Calculated properties

the gas-phase reaction MoCl5 + Si(O)(OSiH3)2 → Mo(OSiCl(OSiH3)2)Cl4 (second reactant: a molecular model of a silanone, which is an Si=O; surface modeled: silica) was studied in collision theory for hard spheres 5 Å across (remark: not checked against measurements; no saddle was found, and the real rate may be far lower), where its log10 rate constant (upper bound, cm3 molecule-1 s-1, 100 °C, high-P limit) equals -9.6, its log10 rate constant (upper bound, cm3 molecule-1 s-1, 200 °C, high-P limit) equals -9.6, its log10 rate constant (upper bound, cm3 molecule-1 s-1, 300 °C, high-P limit) equals -9.5 and its log10 rate constant (upper bound, cm3 molecule-1 s-1, 400 °C, high-P limit) equals -9.5. Within r2SCAN with spin–orbit coupling + Boltzmann transport, HfMo2 in Fd-3m (remark: the same calculation in r2SCAN missed its lab check) is found to have an electron-phonon resistivity ρ$_{e}$-ph at T = 295 K of 12.1 micro-ohm cm, an electron-phonon resistivity ρ$_{e}$-ph at T = 373 K of 15.6 micro-ohm cm and an electron-phonon resistivity ρ$_{e}$-ph at T = 673 K of 29.2 micro-ohm cm. an isolated Pd⁰–Pt⁰ atom pair (lowest electronic state found, unrestricted calculation) was studied in scalar-relativistic ωB97M-V (remark: unlike r2SCAN's), where its net unpaired electron count at an internuclear distance of 0.45 Å equals 2. Within optB88-vdW//r2SCAN+rVV10, MoO2Br2 adsorbed on a full inhibitor layer of aniline (bound by aniline → C6H6N* + ½ H2; 4.5 per nm²) on bare TiN(100) slab (A = 1.78 nm² per cell) (remark: not checked against measurements; it binds more strongly between the inhibitors; its electronic state is in doubt) is found to have a molecular adsorption energy (negative if bound) of -0.51 eV. The reaction Zn* + 2 F* + Hacac(g) → Zn vacancy + ZnF(acac)(g) + HF(g) at a top Zn atom (originally bonded to 5 F) on ZnF2(110) (1.65 nm² cell) was studied in HSE06-D3(BJ)//r2SCAN+rVV10 (remark: r2SCAN+rVV10 missed its lab check on which materials etch), where its overall reaction energy, normalised to the number of atoms removed equals 3.03 eV. Within scalar-relativistic PBE0, an isolated Al⁰–Ag⁰ atom pair (lowest electronic state found, relative to the separated-atom limit) (remark: not checked against measurements) is found to have an interaction potential at an internuclear distance of 0.5 Å of 1156.6 eV, an interaction potential at an internuclear distance of 0.6 Å of 659.7 eV, an interaction potential at an internuclear distance of 0.7 Å of 402.3 eV, an interaction potential at an internuclear distance of 0.8 Å of 255.5 eV, an interaction potential at an internuclear distance of 0.9 Å of 162.1 eV and an interaction potential at an internuclear distance of 1 Å of 101.2 eV. Within HSE06 (relaxed in HSE06), O_i in a-In-Ga-O (In:Ga = 1:1) (at a site where it rests at charge 0 as a peroxide ion, with O bonded to Ga at 1.97 Å, In at 2.23 Å, In at 2.53 Å, and O bonded to Ga at 1.85 Å, In at 2.34 Å, Fermi level at the conduction band minimum, against ½O2) (remark: a learned potential made the glass; not checked against measurements, and a related check on crystals missed; one site in one model) is found to have an energy of formation for charge state 0 of 1.11 eV, an energy of formation for charge state -1 of 0.55 eV and an energy of formation for charge state -2 of -1.22 eV. Within PBE0-D3(BJ)//ωB97X-D3(BJ), SiH$_{3}$ → SiH$_{2}$ + H (gas phase) (remark: not checked against measurements) is found to have a bond dissociation energy at 0 K of 3.03 eV. the gas-phase reaction GeMe4 + H2O → GeMe3(OH) + CH4 was studied in CCSD(T)//PBE0-D3(BJ) (remark: not checked against measurements), where its ΔH$_{rxn}$ at 298 K equals -51.2 kJ/mol. Within scalar-relativistic r2SCAN, an isolated neutral Cu–Cu atom pair (lowest electronic state found, unrestricted calculation) is found to have a net unpaired electron count at an internuclear distance of 1.4 Å of 0.00, a net unpaired electron count at an internuclear distance of 1.5 Å of 0.00, a net unpaired electron count at an internuclear distance of 1.6 Å of 0.00, a net unpaired electron count at an internuclear distance of 1.8 Å of 0.00 and a net unpaired electron count at an internuclear distance of 2 Å of 0.00. In_4/GaN(10$\bar{1}$0) (clean surface) (no chemical reaction with the support) was studied in HSE06+D3(BJ)//r2SCAN+rVV10 (remark: the same calculation in r2SCAN+rVV10 missed its lab check), where its energy of the heaped or upright form less the flat-lying form equals 1.18 eV. Within r2SCAN+rVV10, the reaction [C4H12NSi]H* + Hf(NMe2)4 → [C4H12NSi]Hf(NMe2)3* + HNMe2 (Hf(NMe2)4 = tetrakis(dimethylamido)hafnium) at a full inhibitor layer of bis(dimethylamino)dimethylsilane (bound by SiMe2(NMe2)2 + 2 H* → SiC4H13N* + C2H7N; 2.0 per nm²), less one molecule per cell, on native oxide of tungsten, modeled as amorphous WO$_{3}$ with 4.1 OH per nm² (A = 1.46 nm² per cell) (remark: not checked against measurements; one patch of a glass that a learned potential made) is found to have a ΔE$_{TS}$ (vs. separated reactants) of -0.20 eV, an activation barrier from the adsorbed state of 0.74 eV, an adsorbed-product state energy with respect to the isolated reactants of -0.97 eV and an E(separated products) − E(separated reactants) of -0.21 eV. Within DFT-r2SCAN, an O atom (bonded to 2 In and 1 Ga; 3.68 Å from the defect) at an O vacancy (charge +2; the missing O was bonded to 1 In and 2 Ga; nearest metals In at 2.0 Å, Ga at 2.7 Å, Ga at 3.0 Å, Ga at 3.2 Å and Ga at 3.7 Å) in a-InGaZnO$_{4}$ (low density, 4.75 g/cc) (remark: such values missed their lab check; a learned potential made the glass; includes a lasting rearrangement of the glass) is found to have a ¹⁷O QCC (C_Q) of 3.85 MHz and a η (EFG) of 0.27. Cu in Fm-3m (in tension along [100], other stresses relaxed) was studied in DFT-PBEsol (remark: the same calculation in r2SCAN missed its lab check; in r2SCAN an instability sets in before the peak), where its theoretical tensile strength, taken at the first true-stress peak equals 29.4 GPa. Br-precovered Mo(110) (6.2 Br per nm²) with adsorbed NH$_{3}$ (in-plane cell area 1.12 nm²) was studied in rev-vdW-DF2 (remark: this method missed its lab check on clean surfaces), where its E$_{ads}$ (negative if bound) equals -1.12 eV and its coverage-induced change in adsorption energy from the clean surface (positive if weaker) equals 0.00 eV. Within ωB97M-V//ωB97X-D3(BJ), the gas-phase dissociative ionization e⁻ + iPrNH2 → CH3CHNH2 + CH3⁺ + 2 e⁻ (parent molecule: isopropylamine) is found to have a thermochemical onset at 0 K of 13.21 eV. Within r2SCAN+rVV10, the band of the antisymmetric deformation of CH3 bonded to C (mixed with the scissor of CH2 bonded to C and N; antisymmetric deformation of CH3 bonded to N; 8 modes per cell) at the reacting site after the step O-H* + Hf(NEtMe)4 → O-Hf(NEtMe)3* + HNEtMe on (101) surface of α-cristobalite SiO$_{2}$ with 4.9 Q³ silanols/nm² (in-plane cell area of 1.6 nm²) (remark: the product may have lower forms) is found to have a contrib. of named motion to band of 56 %. B20 rhenium monosilicide (at the r2SCAN equilibrium geometry) was studied in LAK + Boltzmann transport with a constant mean free path (remark: not checked against measurements), where its three-axis-averaged transverse orbital Δρ/ρ(0) at Bℓ = 100 T nm (ℓ the mean free path) equals 0.51 %, its three-axis-averaged transverse orbital Δρ/ρ(0) at Bℓ = 1000 T nm (ℓ the mean free path) equals 25 %, its longitudinal orbital MR ratio [ρ(B) − ρ(0)]/ρ(0) at Bℓ = 100 T nm, three-axis mean equals 0.15 % and its longitudinal orbital MR ratio [ρ(B) − ρ(0)]/ρ(0) at Bℓ = 1000 T nm, three-axis mean equals 7.2 %. Within ωB97M-V//ωB97X-D3(BJ), the gas-phase dissociation Mg(SH)⁻ → Mg + SH⁻ (remark: not checked against measurements) is found to have a ΔE of dissociation at 0 K of 1.03 eV. Within B2GP-PLYP-D3(BJ)//ωB97X-D3(BJ), the reaction VI$_{2}$(g) + e⁻ → VI(g) + I⁻(g) (remark: not checked against measurements) is found to have a thermochemical onset at 0 K of 0.48 eV. the gas-phase dissociative electron attachment e⁻ + ScH(NHMe)2 → ScH(NHMe)⁻ + NHMe was studied in ωB97M-V//ωB97X-D3(BJ) (remark: not checked against measurements), where its thermochemical onset at 0 K equals 3.45 eV. Within ωB97M-V//ωB97X-D3(BJ), the gas-phase dissociative ionization e⁻ + SnMe2(iPr) → SnMe2 + iPr⁺ + 2 e⁻ (remark: not checked against measurements) is found to have a thermochemical onset at 0 K of 8.57 eV. Within DFT-HSE06, beta-Cu$_{4}$Ti (r²SCAN meta-GGA geometry, axes labelled c, a, b from longest to shortest) is found to have an areal ballistic conductance for transport normal to the (001) plane of 0.458 ×10¹⁵ S/m², an areal ballistic conductance for transport normal to the (100) plane of 0.419 ×10¹⁵ S/m², an areal ballistic conductance for transport normal to the (010) plane of 0.507 ×10¹⁵ S/m², an areal ballistic conductance for transport normal to the (110) plane of 0.462 ×10¹⁵ S/m², an areal ballistic conductance for transport normal to the (101) plane of 0.415 ×10¹⁵ S/m² and an areal ballistic conductance for transport normal to the (011) plane of 0.492 ×10¹⁵ S/m². Within r2SCAN+rVV10, the reaction C (adatom) + Ge (top layer) → C (top layer) + Ge (adatom) (an adatom's exchange into the top layer) on clean Ge-terminated Si(001)-(2×1) (A = 2.36 nm² per surface cell) (remark: not checked against measurements) is found to have a reaction energy (negative = exothermic) of -1.34 eV and a reaction energy to the product, at the best site found of -1.55 eV. V$_\text{Sn}$ in tetragonal rutile tin(IV) oxide (charge -3, spin 1/2, about C1 symmetry, nucleus: Sn with 6 O at 2.06 to 2.07 Å, 3.56 Å from the atom with the most spin) was studied in PBEsol on HSE06 geometries (remark: the isotropic part lacks core polarization), where its isotropic ¹¹⁹Sn hyperfine coupling constant A$_{iso}$ equals 32.5 MHz and its axial component b of the tin-119 hyperfine tensor (A∥ = A$_{iso}$ + 2b) equals -0.89 MHz. Within optB88-vdW//rev-vdW-DF2, Co(EtCp)2 adsorbed on Si-terminated CoSi2(111) (remark: the same calculation in rev-vdW-DF2 missed its lab check) is found to have an E$_{ads}$ (negative if bound) of -1.95 eV and a formation energy referenced to solid Co and gas-phase CH$_{4}$ and H$_{2}$ of 12.54 eV. Within transition-state theory on r2SCAN+rVV10, the reaction Si-O + H2O → Si-OH + H-O of one molecule with one Si-O bond in a-Y$_{2}$Si$_{2}$O$_{7}$ (one representative site: d(Si–O) = 1.64 Å, attacked Si neighbors 4 O, leaving O neighbors 1 Si + 2 Y, ∠Si–O–X = 97°, 124° from this bond) (remark: not checked against measurements; a learned potential made the glass; other bonds change too; the search is unsure in glasses with a metal; the highest of 2 saddles; a higher saddle may lie on the way; no tunnelling or back reaction) is found to have a common logarithm of the rate per bond in s⁻¹ at sorption equilibrium with 1 bar of gas at 400 °C of -7.0 and a common logarithm of the rate per bond in s⁻¹ at sorption equilibrium with 1 bar of gas at 900 °C of -1.9. a hexagonal wurtzite Al$_{0.67}$Sc$_{0.33}$N(0001) slab between the Si-terminated (111) surfaces of two NiSi$_{2}$ electrodes shorted together (8 cation planes thick, ordered alloy with zigzag chains of the rarer cation, fluorite-type NiSi2 strained to fit the film, abrupt single-domain model, polarized from bottom to top, with one N vacancy in the outermost layer at the bottom interface, one per 83 Å², neutral cell) was studied in r2SCAN+rVV10 (remark: not checked against measurements), where its vacancy creation energy referred to N$_{2}$ at 0 K, with no correction equals 2.78 eV, its Bader electron transfer from the defect to the bottom electrode atoms equals 0.83 and its defect-to-top-electrode electron transfer (Bader, electrode atoms only) equals 0.01. An O atom (bonded to 2 In and 2 Zn; 2.80 Å from the defect) at an O vacancy holding one H (charge -1; as H on metal; the missing O was bonded to 1 In and 3 Zn; nearest metals Zn at 1.6 Å, Zn at 1.8 Å, In at 2.0 Å, Zn at 2.2 Å and Zn at 3.1 Å) in amorphous multicomponent oxide with In, Ga and Zn cations in a mole ratio of 5:1:6 was studied in HSE06 on r2SCAN geometries (remark: such values missed their lab check; a learned potential made the glass; it may ionize in a larger cell; metals trap two of the electrons, and in HSE06 such forms are almost never as stable as charge +1), where its ¹⁷O QCC (C_Q) equals -3.30 MHz. polar orthorhombic (Pca21) HfO2 with Ca on 3.12% of the cation sites and compensating vacancies on 1.56% of the O sites ((111) film at -1% biaxial strain, one quasi-random Hf31CaO63 cell, single domain, axis 1 the long one and 3 along the polarization as counted from fluorite) was studied in DFT-r2SCAN (remark: not checked against measurements), where its elastic stiffness C$_{11}$ equals 402 GPa, its elastic stiffness C$_{22}$ equals 407 GPa, its elastic stiffness C$_{33}$ equals 404 GPa, its elastic stiffness C$_{23}$ equals 136 GPa, its elastic stiffness C$_{13}$ equals 124 GPa and its elastic stiffness C$_{12}$ equals 158 GPa. An O atom (bonded to C, and to Si of the surface) of intact adsorbed acetic acid on bare Pnma-NiSi(010) (shortest cell edge along b) (coverage = 0.89/nm2) was studied in r2SCAN on r2SCAN+rVV10 geometries (remark: the thin slab distorts; the surface is metastable, as it has a lower form; at best metastable, as a reacted form is lower), where its ground-state Bader charge of O equals -1.40 e, its final-state Bader charge of O, including the core-hole charge equals -0.84 e and its Bader electrons gained by the adsorbate upon core-hole creation (overestimates the charge transfer) equals 0.43. Within DFT-HSE06, Ge$_\text{Zn}$ in Zn$_{2}$SnO$_{4}$ (dizinc stannate) in P4$_{1}$22 (4a site, 6-fold coordinated by O, average neighbour distance 2.13 Å, with elemental reservoirs) (remark: a lower state may be missing; not checked against measurements) is found to have a defect formation energy with E$_{F}$ halfway between the VBM and CBM of -1.50 eV, an equilibrium charge state for a mid-gap Fermi level of 2 e and a charge-state +2 formation energy (E$_{F}$ at the VB maximum) of -4.83 eV.